We ran a mean-field microkinetic model on rev-vdW-DF2 (worse than guessing on published processes) on thermal ALD of Ru on Ru(0001) from Ru(C6H6)(tmm), then chd (doses: 10 Pa for 2 s then 100 Pa for 10 s, with 5 s purges, chd: 1,3-cyclohexadiene, tmm: trimethylenemethane) (remark: this model missed its lab check; the model has no sink for the precursor's carbon, so any that stays limits growth; no growth of Ru, with solid C favoured; that may be false, as this functional puts deposition too far uphill; not yet steady) and found that its net growth per cycle (GPC) of Ru at 100 °C is 0.0061 atoms/nm².